Simulation summary

NiTeS [Pmn21]; r2SCAN; E above hull: 112 meV atom⁻¹; atomisation energy per atom: 3.52 eV/atom; mass per unit volume: 6.21 g cm⁻³; formation enthalpy with spin-orbit coupling: -0.224 eV/atom
CaLaNiO4 [I4mm]; r2SCAN+U; volume-normalised absorption cross-section of a small spherical particle in water over 400–700 nm: 7.9 μm²/μm³; volume-normalised absorption cross-section of a small spherical particle in water over 700–1350 nm: 16 μm²/μm³
La5AuAl19 [I4mm]; r2SCAN; mean Bader charge on lanthanum atoms: 1.36 e; mean Bader charge on gold atoms: -3.07 e; mean Bader charge on aluminum atoms: -0.20 e
Th2RhB10 [Pbam]; r2SCAN; Th 6d PDOS per atom integrated over occupied states: 2.2; E_F-referenced center of mass of the occupied Th 6d partial DOS: -4.49 eV; Th 5f PDOS per atom integrated over occupied states: 0.7; E_F-referenced center of mass of the occupied Th 5f partial DOS: -2.60 eV; Rh 4d PDOS per atom integrated over occupied states: 7.9; E_F-referenced center of mass of the occupied Rh 4d partial DOS: -3.96 eV
Rb2BiPuS4 [P2/m]; r2SCAN+rVV10; conduction-band density-of-states effective mass: 12 m₀; electron effective density of states (Nc) at 300 K: 1e+21 cm⁻³; energy offset of the next same-spin conduction band: 0.04 eV; effective hole mass for density of states calculations: 28 m₀; 300 K effective density of valence-band states N_V: 3.7e+21 cm⁻³; VB1–VB2 splitting in the spin channel of the VBM: 0.01 eV
NaAsO3NH3 [P63]; r2SCAN; electron effective mass in the ab plane: 0.49 m₀; electron effective mass along c: 0.51 m₀
KNaOsCl6 [P312]; r2SCAN+rVV10; Os–Cl nearest-neighbor distance: 2.34 Å; Na–Cl nearest-neighbor distance: 2.75 Å; K–Cl nearest-neighbor distance: 3.07 Å
SrAg2InGe [Imm2]; r2SCAN; volume: 23.4 Å^3/atom